Computed values

Formula; Symmetry; Theory; Remark; Energy of mixing from SrLaPSe and SrLaPTe in the R3m structure [meV/atom]
Sr3La3P3Te2Se; Cm, No. 8; optB88-vdW; doubtful: it includes the strain energy of another functional's geometry; 8.312